A-site-ordered perovskite V4Cu3NaO12, nickel atom occupying a copper lattice site (Ni_Cu), on 1 of 6 sublattice sites by r2SCAN meta-GGA → substitution energy -0.99 eV
tetragonal GaNi3Ca2Si4 (P-4m2), scandium atom occupying a calcium lattice site (Sc_Ca), on 1 of 8 sublattice sites by r²SCAN+SOC (remark: doubtful: it includes the strain energy of another functional's geometry) → substitution energy -0.65 eV
cubic AuPt3 (Pm-3m), iron atom occupying a gold lattice site (Fe_Au), on 1 of 8 sublattice sites by r2SCAN meta-GGA → substitution energy -1.39 eV
triclinic GaPO2S2 (P1), antimony atom occupying a sulfur lattice site (Sb_S) (site 1 of 2), on 1 of 12 sublattice sites by optB86b-vdW (remark: doubtful: it includes the strain energy of another functional's geometry) → substitution energy 2.30 eV
Ti3Zn2Ga (C2/m), Si substituting for Ga, 1 in 6 by GGA-PBEsol → substitution energy -0.40 eV
MnAl6 (Cmcm), W substituting for Mn, 1 in 4 by r2SCAN meta-GGA → substitution energy 0.72 eV
CuCoAs (P4/nmm), Bi substituting for As, 1 in 8 by r2SCAN meta-GGA → substitution energy 1.61 eV
Ba2ZrCrO6 (Fm-3m), In substituting for Cr, 1 in 4 by GGA-PBEsol → substitution energy 2.52 eV
palmierite-type Ba3Nb2O8 (R-3m), Si substituting for O (2-fold site), 1 in 32 by HSE06 hybrid DFT → substitution energy 8.05 eV
orthorhombic Rh2LaP2 (Fmmm), arsenic atom occupying a phosphorus lattice site (As_P) (4-fold site), on 1 of 12 sublattice sites by r²SCAN+SOC (remark: doubtful: it includes the strain energy of another functional's geometry) → substitution energy 0.64 eV
Ca2IrNi4Sb3 (C222), Fe substituting for Ni (site 3 of 3), 1 in 12 by MACE-MPA-0 (machine-learned potential) → substitution energy 0.42 eV
CdHg2ZnS4 (R3m), Al substituting for Zn, 1 in 4 by r²SCAN+D3(BJ) (remark: doubtful: it includes the strain energy of another functional's geometry) → substitution energy 0.10 eV
rhombohedral CuCo9WTa (R3m), zirconium atom occupying a tantalum lattice site (Zr_Ta), on 1 of 4 sublattice sites by r²SCAN+rVV10 (remark: doubtful: it includes the strain energy of another functional's geometry) → substitution energy 0.19 eV
tetragonal MnSrP (P4/nmm), iron atom occupying a manganese lattice site (Fe_Mn), on 1 of 8 sublattice sites by HSE06 hybrid DFT (remark: doubtful) → substitution energy 0.21 eV
cubic Al2Ni6Y3 (Im-3m), lanthanum atom occupying an yttrium lattice site (La_Y), on 1 of 12 sublattice sites by GAM (remark: doubtful: it includes the strain energy of another functional's geometry) → substitution energy 0.43 eV
monoclinic In4NAs3 (P2_1), aluminum atom occupying an indium lattice site (Al_In) (site 2 of 4), on 1 of 16 sublattice sites by HSE06 hybrid DFT → substitution energy -0.75 eV